Computed values

| crystal | space group | functional | elastic stiffness C11 [GPa] | elastic stiffness C12 [GPa] | elastic stiffness C44 [GPa] |
|---|---|---|---|---|---|
| cubic Rb$_3$BiO$_3$ | No. 198 | r²SCAN | 28.9 | 14.7 | 10.0 |